Simulation summary

Ag3Ni2In (P-6m2), +2% biaxial strain in the (0001) plane
functional: SevenNet-l3i5 (machine-learned potential)
mean atomic volume: 16.8 Å³/atom

PtCoPd (Imm2, no. 44)
functional: DFT (PBEsol)
mean atomic volume: 13.5 Å³/atom